formula, system, method, remark, thermochemical threshold energy at 0 K [eV]
gas-phase dissociative ionization e⁻ + HfCpMe2 → HfCpMe + CH3⁺ + 2 e⁻, -, ωB97M-V//ωB97X-D3(BJ), not checked against measurements; spin-contaminated, 12.83
gas-phase dissociative electron attachment e⁻ + Co(EtCp)H → Co(EtCp) + H⁻, -, r2SCAN-D4//ωB97X-D3(BJ), not checked against measurements, 2.39
the gas-phase ion-pair formation e⁻ + SbCl2(OMe) → SbCl2⁻ + OCH3⁺ (rearranged) + e⁻, -, B2GP-PLYP-D3(BJ)//ωB97X-D3(BJ), not checked against measurements; a ground state's spin is unsure, 8.50
gas-phase dissociative ionization e⁻ + Pt(CO)2(CNMe) → Pt(CO)2⁺ + CNMe + 2 e⁻, CNMe: methyl isocyanide, ωB97M-V//ωB97X-D3(BJ), not checked against measurements; far from the other functionals, 9.84
dissociative electron capture by gaseous MoO(NH2)2 to give Mo(NH2)2⁻ and atomic oxygen, -, CCSD(T)//ωB97X-D3(BJ), not checked against measurements; some of this molecule's thresholds have a large triples correction; a ground state's spin is unsure, 6.15
electron-impact ion-pair formation from gas-phase CH3F giving CH2F⁺ and H⁻, -, PBE0-D3(BJ)//ωB97X-D3(BJ), not checked against measurements, 12.70
gas-phase ion-pair formation e⁻ + Nb(NtBu)(NEt2)2 → Nb(NtBu)(NEt2)⁻ + NEt2⁺ (rearranged) + e⁻, -, B2GP-PLYP-D3(BJ)//ωB97X-D3(BJ), not checked against measurements; a ground state's spin is unsure, 8.55
gas-phase dissociative ionization e⁻ + SiPhF2 → SiPhF + F⁺ + 2 e⁻, -, PBE0-D3(BJ)//ωB97X-D3(BJ), not checked against measurements, 22.49
the gas-phase dissociative electron attachment e⁻ + HfHCl → HfH + Cl⁻, -, r2SCAN-D4//ωB97X-D3(BJ), not checked against measurements, 1.75
dissociative electron attachment to gas-phase IrOCl yielding Cl⁻ and IrO, -, B2GP-PLYP-D3(BJ)//ωB97X-D3(BJ), not checked against measurements; a ground state's spin is unsure, 0.75
the gas-phase dissociative ionization e⁻ + GaCl(NMe3) → Ga(NMe3)⁺ + Cl + 2 e⁻, -, CCSD(T)//ωB97X-D3(BJ), not checked against measurements, 9.50
the gas-phase ion-pair formation e⁻ + RhI(CO)2 → Rh(CO)2⁺ + I⁻ + e⁻, -, PBE0-D3(BJ)//ωB97X-D3(BJ), not checked against measurements; a ground state's spin is unsure, 7.55
gas-phase electron-impact dissociative ionization SnFI2 + e⁻ → F⁺ + SnI2 + 2e⁻, -, ωB97M-V//ωB97X-D3(BJ), not checked against measurements, 20.61
gas-phase dissociative ionization e⁻ + tBuCHO → CH3C(CH2)(CH3)CHO + H⁺ + 2 e⁻, "parent molecule: 2,2-dimethylpropanal", ωB97M-V//ωB97X-D3(BJ), -, 17.76
the gas-phase dissociative electron attachment e⁻ + SiH3(OiPr) → SiH2(OiPr) + H⁻, -, CCSD(T)//ωB97X-D3(BJ), not checked against measurements, 3.20
O⁻ formation from gas-phase GeO by electron attachment with loss of atomic Ge, -, PBE0-D3(BJ)//ωB97X-D3(BJ), not checked against measurements; an atom's spin-orbit lowering may be too small, 5.09